With r2SCAN, we obtain for a neutral interstitial hydrogen atom in Nb2RuSi2 (space group C2/m, #12) (30-atom cell, from the pure elements) a formation energy of -0.30 eV.
Calculations on a (001)-oriented surface of CrV3W (space group C2/m, #12) (11.7 Å film) with r2SCAN+rVV10 (remark: doubtful: it includes the strain energy of another functional's geometry) yield a surface energy of 3.43 J/m2.